Computed values

Crystal & Symmetry & Functional & Average distance between Ga and its 2 nearest neighbours [Å] \\
\hline
GaCs$_{3}$As$_{2}$ & C2/c & r²SCAN & 2.238 \\